Y2ZnAl (space group Fm-3m), (110) surface, 7.5 Å film | HISS | workfunction: 3.79 eV
Hf₂AgCu (space group P4mm), (110) facet, 11.7-Å-thick slab | r²SCAN | workfunction: 4.32 eV